PET-MAD-S 1.6 (machine-learned potential) gives As3GaIn2 (C2/m) (at a pressure of 1 GPa) an atomic volume of 22.1 A^3/atom. DFT-PBEsol predicts that FeGeMnRh (F-43m) (-2.4% biaxial (111) strain at constant perpendicular cell length) has a m_L (most magnetic element) of 0.026 μB, a strain energy of 26.14 meV atom⁻¹ and an average in-plane normal stress (+ tensile, − compressive) of -14.93 GPa.